Relaxed structures from a DFT study of interstitial Be at the 90° Shockley partial in Si (Fd-3m)

They can include metastable forms and reference structures, such as a clean host or a free molecule. Learned potentials proposed many of the starting structures, and made any amorphous part.

The defect in the dipole's cell (BeSi576), relaxed in r2SCAN:
577
Lattice="18.8602 -18.9094 0.0129 21.0645 18.9094 -0.0214 0 0 15.3992" pbc="T T T"
Si 19.643 -16.152 0.017
Si 21.83 -15.35 0.018
Si 15.073 -13.001 0.012
Si 21.74 -12.992 0.013
Si 17.293 -12.208 0.015
Si 23.924 -12.162 0.012
Si 10.564 -9.844 0.015
Si 17.258 -9.844 0.012
Si 23.9 -9.82 0.009
Si 19.481 -9.063 0.011
Si 19.504 -6.707 0.012
Si 26.128 -6.698 0.001
Si 8.259 -5.885 0.009
Si 15.072 -5.893 0.005
Si 21.726 -5.925 0.011
Si 28.342 -5.936 0.021
Si 21.81 -3.576 0.013
Si 28.4 -3.591 0.03
Si 15.165 -3.528 0.005
Si 3.68 -2.76 0.018
Si 17.437 -2.758 0.006
Si 24.024 -2.793 0.011
Si 17.726 -0.408 0.013
Si 1.084 0.394 0.028
Si 19.961 0.394 -0.004
Si 20.257 2.742 0.007
Si 34.02 2.7 0.007
Si 7.34 2.789 0.001
Si 13.743 2.894 0.017
Si 22.51 3.535 0.007
Si 29.361 3.512 0.041
Si 36.228 3.544 0.001
Si 15.952 3.603 0.008
Si 16.016 5.938 0.01
Si 22.619 5.894 0.004
Si 29.4 5.892 0.02
Si 18.227 6.706 0.003
Si 24.864 6.668 0.003
Si 31.641 6.675 -0.004
Si 24.895 9.038 0.002
Si 11.644 9.063 -0.01
Si 18.249 9.053 0.004
Si 13.85 9.824 0.025
Si 20.457 9.844 -0.002
Si 27.129 9.826 0.013
Si 20.423 12.2 -0.005
Si 27.103 12.202 0
Si 16.024 12.937 -0.013
Si 22.632 12.99 -0.007
Si 22.538 15.349 -0.009
Si 18.108 16.131 -0.013
Si 3.349 -0.4 0.08
Si 7.629 0.426 0.071
Si 13.828 12.157 0.057
Si 30.611 -2.844 0.151
Si 13.344 0.612 0.263
Si 31.161 -0.597 0.65
Si 11.132 0.616 1.256
Si 33.357 -0.615 1.667
Si 11.717 -3.425 1.806
Si 27.585 -0.445 1.834
Si 10.577 2.868 1.761
Si 16.327 -16.149 1.939
Si 18.527 -15.348 1.942
Si 18.424 -12.992 1.938
Si 25.025 -12.96 1.923
Si 13.903 -12.255 1.937
Si 20.631 -12.202 1.937
Si 13.895 -9.862 1.929
Si 20.596 -9.847 1.933
Si 27.188 -9.819 1.907
Si 16.133 -9.065 1.939
Si 29.406 -9.095 1.926
Si 9.432 -9.042 1.942
Si 22.804 -9.048 1.935
Si 29.402 -6.775 1.933
Si 16.162 -6.689 1.942
Si 22.828 -6.7 1.933
Si 9.434 -6.637 1.93
Si 18.407 -5.913 1.94
Si 25.044 -5.921 1.927
Si 11.686 -5.824 1.869
Si 18.503 -3.55 1.946
Si 25.119 -3.572 1.922
Si 4.833 -3.537 1.947
Si 33.759 -2.903 1.928
Si 20.749 -2.761 1.938
Si 27.337 -2.801 1.936
Si 14.053 -2.702 1.909
Si 20.984 -0.406 1.939
Si 23.23 0.373 1.892
Si 37.713 0.4 1.912
Si 23.607 2.714 1.92
Si 4.077 2.759 1.933
Si 16.965 2.753 1.938
Si 32.739 3.387 1.922
Si 19.192 3.542 1.935
Si 25.914 3.451 1.91
Si 6.227 3.607 1.905
Si 12.711 3.73 1.922
Si 25.996 5.842 1.905
Si 32.729 5.805 1.918
Si 19.298 5.897 1.93
Si 12.735 6.037 1.931
Si 14.951 6.737 1.935
Si 21.523 6.691 1.928
Si 8.343 6.767 1.862
Si 28.265 9.03 1.94
Si 14.955 9.064 1.945
Si 21.557 9.051 1.926
Si 17.154 9.844 1.929
Si 23.782 9.839 1.923
Si 17.119 12.187 1.926
Si 23.757 12.205 1.922
Si 19.311 12.984 1.921
Si 25.979 13.006 1.925
Si 19.213 15.335 1.913
Si 21.398 16.139 1.914
Si 21.084 18.498 1.924
Si 31.594 -6.007 2.018
Si 7.057 -2.708 1.956
Si 14.523 -0.374 2.01
Si 4.48 0.412 1.999
Si 16.74 0.399 1.964
Si 30.388 2.65 2.015
Si 28.255 6.632 1.958
Si 31.58 -3.681 2.086
Si 6.792 -0.341 2.106
Si 29.804 0.329 2.311
Si 11.231 -0.342 3.463
Si 34.261 0.335 3.677
Si 26.502 0.383 3.74
Si 9.468 3.683 3.696
Si 26.09 -9.072 3.84
Si 12.777 -9.033 3.846
Si 12.79 -6.634 3.825
Si 28.304 -6.033 3.849
Si 24.073 -2.764 3.848
Si 10.657 -2.649 3.754
Si 24.282 -0.408 3.816
Si 36.572 -0.419 3.783
Si 1.105 0.401 3.844
Si 33.989 2.702 3.823
Si 13.684 2.783 3.829
Si 22.522 3.533 3.845
Si 36.213 3.53 3.833
Si 22.631 5.896 3.846
Si 9.451 6.008 3.764
Si 24.882 6.665 3.833
Si 18.239 9.035 3.85
Si 24.914 9.047 3.839
Si 20.415 12.189 3.847
Si 27.145 12.251 3.847
Si 22.621 12.98 3.844
Si 22.52 15.337 3.839
Si 18.112 16.143 3.837
Si 19.649 -16.149 3.867
Si 21.834 -15.344 3.869
Si 15.069 -13.013 3.857
Si 21.736 -12.994 3.862
Si 17.291 -12.216 3.861
Si 23.928 -12.196 3.858
Si 10.549 -9.872 3.861
Si 17.263 -9.851 3.859
Si 23.891 -9.854 3.856
Si 19.488 -9.063 3.859
Si 19.519 -6.703 3.858
Si 26.092 -6.745 3.851
Si 15.05 -5.873 3.865
Si 21.743 -5.909 3.857
Si 8.322 -5.805 3.864
Si 28.324 -3.723 3.855
Si 21.844 -3.553 3.853
Si 34.823 -3.618 3.88
Si 15.12 -3.496 3.872
Si 8.309 -3.39 3.854
Si 3.655 -2.769 3.863
Si 17.41 -2.747 3.872
Si 3.336 -0.408 3.869
Si 17.697 -0.396 3.935
Si 13.427 0.425 3.903
Si 19.958 0.394 3.893
Si 20.267 2.743 3.858
Si 26.994 2.7 3.876
Si 7.295 2.892 3.856
Si 15.901 3.552 3.858
Si 29.362 5.818 3.91
Si 15.994 5.903 3.859
Si 31.612 6.633 3.851
Si 18.21 6.684 3.853
Si 11.643 6.774 3.852
Si 11.639 9.094 3.859
Si 13.857 9.816 3.876
Si 20.447 9.833 3.851
Si 27.15 9.86 3.855
Si 13.841 12.139 3.907
Si 16.022 12.951 3.862
Si 30.461 -2.863 4.017
Si 29.334 3.418 3.973
Si 7.704 0.602 4.123
Si 29.912 -0.612 4.539
Si 9.906 0.608 5.125
Si 27.689 -0.614 5.497
Si 10.445 2.852 5.628
Si 11.706 -3.436 5.74
Si 33.419 -0.433 5.708
Si 37.702 0.392 5.702
Si 8.358 6.748 5.715
Si 21.107 18.506 5.741
Si 16.302 -16.158 5.783
Si 18.51 -15.359 5.79
Si 18.416 -13 5.789
Si 25.024 -12.946 5.796
Si 13.943 -12.208 5.781
Si 20.624 -12.21 5.788
Si 20.588 -9.854 5.786
Si 13.916 -9.833 5.769
Si 27.195 -9.829 5.761
Si 9.43 -9.05 5.788
Si 22.796 -9.062 5.781
Si 29.398 -9.061 5.793
Si 16.151 -9.05 5.781
Si 16.179 -6.683 5.778
Si 22.816 -6.716 5.783
Si 29.395 -6.737 5.799
Si 9.432 -6.649 5.785
Si 31.601 -6.001 5.839
Si 18.424 -5.908 5.782
Si 25.027 -5.945 5.777
Si 11.679 -5.834 5.763
Si 4.818 -3.554 5.779
Si 25.087 -3.609 5.779
Si 18.529 -3.55 5.781
Si 27.296 -2.894 5.764
Si 20.78 -2.755 5.782
Si 33.704 -2.797 5.779
Si 7.026 -2.711 5.77
Si 14.012 -2.697 5.821
Si 21.061 -0.406 5.791
Si 4.319 0.406 5.82
Si 23.305 0.397 5.775
Si 16.951 2.747 5.787
Si 23.599 2.746 5.78
Si 4.081 2.77 5.782
Si 19.188 3.536 5.78
Si 25.874 3.521 5.779
Si 32.862 3.506 5.782
Si 6.237 3.629 5.8
Si 12.657 3.586 5.755
Si 12.703 5.931 5.763
Si 19.297 5.894 5.778
Si 25.976 5.887 5.775
Si 32.787 5.879 5.772
Si 14.916 6.694 5.784
Si 21.526 6.682 5.773
Si 28.232 6.659 5.806
Si 14.938 9.033 5.797
Si 21.557 9.043 5.772
Si 28.259 9.046 5.784
Si 17.146 9.812 5.776
Si 23.784 9.824 5.767
Si 17.122 12.153 5.772
Si 23.752 12.191 5.765
Si 19.307 12.983 5.77
Si 25.971 12.991 5.769
Si 19.218 15.341 5.764
Si 21.406 16.142 5.765
Si 31.576 -3.678 5.888
Si 6.526 -0.376 5.882
Si 16.574 0.406 5.856
Si 30.64 2.675 5.888
Si 14.254 -0.335 5.952
Si 31.237 0.368 6.178
Si 9.811 -0.374 7.309
Si 26.771 0.329 7.53
Si 10.405 -2.682 7.596
Si 24.449 -0.413 7.647
Si 34.521 0.367 7.597
Si 9.464 3.676 7.588
Si 9.442 5.999 7.642
Si 19.644 -16.152 7.715
Si 21.831 -15.349 7.717
Si 15.075 -12.998 7.712
Si 21.741 -12.992 7.713
Si 17.296 -12.203 7.715
Si 23.925 -12.162 7.712
Si 10.55 -9.867 7.715
Si 17.264 -9.838 7.712
Si 23.9 -9.82 7.709
Si 12.786 -9.054 7.696
Si 19.489 -9.053 7.711
Si 26.107 -9.037 7.686
Si 12.813 -6.668 7.674
Si 19.519 -6.693 7.712
Si 26.128 -6.697 7.701
Si 8.258 -5.885 7.708
Si 15.069 -5.897 7.705
Si 21.747 -5.903 7.709
Si 28.339 -5.926 7.721
Si 28.385 -3.58 7.729
Si 34.809 -3.636 7.68
Si 8.183 -3.512 7.697
Si 15.166 -3.531 7.705
Si 21.852 -3.544 7.711
Si 3.68 -2.759 7.718
Si 17.441 -2.758 7.707
Si 24.087 -2.756 7.704
Si 17.738 -0.409 7.715
Si 36.73 -0.414 7.659
Si 1.087 0.395 7.726
Si 19.982 0.393 7.7
Si 20.261 2.743 7.707
Si 27.027 2.689 7.664
Si 34.02 2.703 7.709
Si 7.34 2.79 7.701
Si 13.742 2.894 7.717
Si 29.335 3.431 7.743
Si 22.512 3.537 7.707
Si 36.229 3.547 7.701
Si 15.951 3.605 7.708
Si 29.364 5.827 7.719
Si 16.016 5.94 7.709
Si 22.62 5.896 7.704
Si 31.612 6.641 7.696
Si 11.645 6.744 7.683
Si 18.228 6.707 7.704
Si 24.865 6.673 7.703
Si 24.895 9.04 7.7
Si 11.641 9.068 7.691
Si 18.25 9.052 7.704
Si 13.849 9.823 7.722
Si 20.459 9.843 7.698
Si 27.129 9.824 7.712
Si 20.424 12.199 7.695
Si 27.103 12.2 7.699
Si 16.021 12.938 7.686
Si 22.633 12.987 7.692
Si 22.539 15.347 7.69
Si 18.106 16.131 7.685
Si 3.351 -0.4 7.779
Si 7.628 0.427 7.77
Si 13.827 12.155 7.752
Si 30.601 -2.855 7.85
Si 13.338 0.613 7.963
Si 31.149 -0.613 8.353
Si 11.128 0.617 8.956
Si 33.348 -0.609 9.36
Si 11.716 -3.426 9.504
Si 10.576 2.869 9.461
Si 16.33 -16.148 9.637
Si 18.529 -15.346 9.641
Si 18.427 -12.989 9.636
Si 25.026 -12.96 9.623
Si 13.901 -12.256 9.636
Si 20.634 -12.198 9.636
Si 13.895 -9.863 9.628
Si 20.6 -9.842 9.633
Si 27.187 -9.818 9.608
Si 16.134 -9.063 9.638
Si 29.402 -9.088 9.628
Si 9.432 -9.043 9.641
Si 22.808 -9.042 9.635
Si 29.396 -6.765 9.636
Si 16.167 -6.687 9.641
Si 22.835 -6.692 9.634
Si 9.434 -6.638 9.628
Si 18.414 -5.909 9.638
Si 25.051 -5.908 9.628
Si 11.685 -5.825 9.568
Si 25.142 -3.556 9.632
Si 4.833 -3.537 9.646
Si 18.517 -3.545 9.642
Si 33.753 -2.9 9.625
Si 20.77 -2.754 9.634
Si 14.052 -2.702 9.607
Si 21.049 -0.403 9.621
Si 27.614 -0.424 9.587
Si 23.328 0.384 9.581
Si 37.719 0.401 9.607
Si 23.623 2.734 9.622
Si 4.077 2.759 9.633
Si 16.966 2.754 9.636
Si 32.739 3.384 9.626
Si 19.194 3.542 9.634
Si 25.915 3.488 9.611
Si 6.228 3.607 9.604
Si 12.71 3.731 9.621
Si 32.725 5.8 9.618
Si 19.3 5.897 9.629
Si 25.992 5.864 9.618
Si 12.735 6.038 9.63
Si 14.95 6.738 9.634
Si 21.526 6.689 9.63
Si 8.343 6.769 9.563
Si 28.268 9.026 9.636
Si 14.954 9.066 9.644
Si 21.558 9.05 9.627
Si 17.155 9.844 9.628
Si 23.783 9.837 9.626
Si 17.119 12.186 9.624
Si 23.757 12.203 9.622
Si 19.311 12.984 9.62
Si 25.979 13.006 9.624
Si 19.214 15.335 9.61
Si 21.399 16.138 9.612
Si 21.088 18.498 9.621
Si 31.595 -6.019 9.716
Si 27.358 -2.78 9.659
Si 7.056 -2.707 9.655
Si 14.522 -0.374 9.706
Si 4.481 0.412 9.699
Si 16.738 0.4 9.658
Si 30.39 2.647 9.727
Si 28.254 6.626 9.659
Si 31.581 -3.697 9.777
Si 6.793 -0.341 9.806
Si 29.82 0.34 10.002
Si 11.23 -0.342 11.161
Si 34.271 0.336 11.369
Si 9.467 3.684 11.396
Si 26.09 -9.067 11.541
Si 12.778 -9.032 11.545
Si 12.791 -6.633 11.523
Si 10.656 -2.649 11.452
Si 36.578 -0.418 11.476
Si 1.105 0.402 11.543
Si 26.525 0.384 11.495
Si 33.996 2.701 11.521
Si 13.684 2.782 11.526
Si 36.217 3.531 11.531
Si 9.451 6.008 11.464
Si 24.883 6.669 11.548
Si 18.239 9.034 11.549
Si 24.914 9.049 11.546
Si 20.415 12.189 11.546
Si 27.145 12.251 11.544
Si 22.622 12.98 11.544
Si 22.52 15.337 11.538
Si 18.113 16.143 11.534
Si 19.65 -16.148 11.566
Si 21.835 -15.344 11.569
Si 15.071 -13.012 11.554
Si 21.737 -12.993 11.561
Si 17.293 -12.214 11.559
Si 23.928 -12.194 11.557
Si 10.55 -9.871 11.561
Si 23.892 -9.851 11.556
Si 17.265 -9.849 11.557
Si 19.49 -9.061 11.557
Si 19.522 -6.701 11.557
Si 26.092 -6.738 11.554
Si 28.303 -6.023 11.56
Si 15.052 -5.872 11.562
Si 21.747 -5.905 11.557
Si 8.321 -5.805 11.562
Si 28.326 -3.71 11.578
Si 21.85 -3.55 11.557
Si 34.824 -3.618 11.574
Si 15.121 -3.495 11.568
Si 8.309 -3.39 11.553
Si 3.655 -2.769 11.562
Si 24.079 -2.759 11.555
Si 17.413 -2.746 11.565
Si 3.336 -0.408 11.568
Si 17.707 -0.396 11.618
Si 24.303 -0.405 11.551
Si 13.426 0.425 11.599
Si 19.974 0.392 11.567
Si 20.271 2.742 11.556
Si 26.996 2.706 11.568
Si 7.295 2.892 11.556
Si 22.527 3.528 11.551
Si 15.901 3.552 11.557
Si 29.363 5.822 11.615
Si 15.993 5.904 11.558
Si 22.633 5.893 11.551
Si 31.614 6.635 11.551
Si 18.21 6.684 11.552
Si 11.643 6.774 11.551
Si 11.639 9.094 11.557
Si 13.857 9.815 11.577
Si 20.447 9.833 11.551
Si 27.15 9.86 11.551
Si 13.843 12.138 11.608
Si 16.023 12.95 11.559
Si 30.479 -2.884 11.712
Si 29.334 3.424 11.679
Si 7.703 0.602 11.823
Si 29.954 -0.632 12.19
Si 9.906 0.607 12.825
Si 27.749 -0.578 13.233
Si 10.445 2.851 13.328
Si 11.707 -3.435 13.437
Si 33.433 -0.439 13.395
Si 37.701 0.392 13.401
Si 8.357 6.748 13.414
Si 21.106 18.506 13.44
Si 16.304 -16.158 13.483
Si 18.511 -15.359 13.49
Si 18.416 -12.999 13.488
Si 25.024 -12.946 13.496
Si 13.948 -12.206 13.479
Si 20.625 -12.209 13.487
Si 20.589 -9.852 13.486
Si 13.918 -9.83 13.468
Si 27.195 -9.829 13.46
Si 22.798 -9.058 13.48
Si 29.4 -9.065 13.492
Si 9.431 -9.047 13.487
Si 16.151 -9.05 13.479
Si 16.177 -6.683 13.476
Si 22.818 -6.71 13.485
Si 29.398 -6.742 13.499
Si 9.433 -6.646 13.483
Si 31.604 -6.002 13.542
Si 18.42 -5.91 13.48
Si 25.031 -5.932 13.479
Si 11.68 -5.832 13.461
Si 4.818 -3.554 13.478
Si 18.521 -3.552 13.477
Si 25.088 -3.592 13.494
Si 27.303 -2.862 13.497
Si 20.767 -2.759 13.479
Si 33.714 -2.799 13.476
Si 7.026 -2.711 13.469
Si 14.014 -2.696 13.517
Si 21.033 -0.408 13.482
Si 4.318 0.406 13.52
Si 16.579 0.406 13.544
Si 23.264 0.379 13.489
Si 16.952 2.747 13.484
Si 23.595 2.725 13.487
Si 4.08 2.77 13.482
Si 19.188 3.535 13.477
Si 25.875 3.497 13.478
Si 32.87 3.51 13.477
Si 6.236 3.629 13.5
Si 12.658 3.584 13.454
Si 12.703 5.929 13.461
Si 19.296 5.893 13.476
Si 25.982 5.873 13.486
Si 32.793 5.885 13.47
Si 14.916 6.694 13.484
Si 21.525 6.681 13.474
Si 28.235 6.669 13.507
Si 14.938 9.033 13.498
Si 21.557 9.043 13.473
Si 28.257 9.052 13.482
Si 17.146 9.812 13.475
Si 23.783 9.827 13.47
Si 17.123 12.153 13.47
Si 23.752 12.193 13.466
Si 19.307 12.983 13.469
Si 25.972 12.99 13.468
Si 19.218 15.341 13.463
Si 21.405 16.143 13.464
Si 31.587 -3.68 13.592
Si 6.526 -0.376 13.582
Si 14.258 -0.334 13.645
Si 30.645 2.684 13.592
Si 31.255 0.37 13.863
Si 9.812 -0.374 15.009
Si 28.446 0.69 15.205
Si 10.406 -2.682 15.296
Be 26.369 0.219 15.319
Si 34.52 0.364 15.295
Si 9.464 3.675 15.287
Si 9.442 5.998 15.341
Si 12.796 -9.04 15.395
Si 26.108 -9.038 15.385
Si 12.818 -6.659 15.373
Si 34.813 -3.638 15.38
Si 8.184 -3.511 15.397
Si 24.314 -0.471 15.393
Si 36.73 -0.413 15.36
Si 27.083 2.715 15.356
Si 11.647 6.74 15.382
